Computed values

iron oxyfluoride (Pmn2$_1$, no. 31) by r2SCAN+U => √⟨u²⟩ per Cartesian component for Fe at 0 K 0.039 Å, √⟨u²⟩ per Cartesian component for O at 0 K 0.055 Å, √⟨u²⟩ per Cartesian component for F at 0 K 0.061 Å
Ba2NiWO6 (Fm-3m), at 300 K by r2SCAN+U => median phonon MFP for thermal transport 27 nm, median v$_g$ of heat-carrying phonons 2.7 km/s, median relaxation time τ of the heat carriers 11 ps
zirconium monobromide (R-3m, no. 166) by HSE06 + spin-orbit coupling => intrinsic carrier concentration at 300 K 1.4e+19 per cm³, intrinsic carrier concentration at 600 K 9.1e+19 per cm³, intrinsic carrier concentration at 900 K 1.9e+20 per cm³
As$_7$Ga$_8$P (F-43m, no. 216), hole transport by HSE06 + spin-orbit coupling => peak thermoelectric power factor per relaxation time at 300 K 8.5 ×10¹⁰ W/(m K² s), peak thermoelectric power factor per relaxation time at 600 K 31 ×10¹⁰ W/(m K² s), peak thermoelectric power factor per relaxation time at 900 K 57 ×10¹⁰ W/(m K² s)